Cs2YAgF6(110) slab (space group Fm-3m, No. 225), 6.6 Å thick film; r2SCAN; surface formation energy: 0.31 J/m^2
SnSiO4(100) slab (space group P2_1, No. 4), 4.6 Å thick film; PBE+D3(BJ); EA: 5.19 eV
Zr3Ta4C7 (space group C2/m, No. 12), P_C (next to 6 Ta), dopant: P, 4.76%; rev-vdW-DF2; near-Fermi-level density of states (DOS, window half-width ≈ 0.4 eV): 0.291 states/eV per atom
Al2NP(11-20) slab (space group P3m1, No. 156), 3.5 Å thick film; HSE06+D3(BJ); theoretical minimum direct band gap: 3.691 eV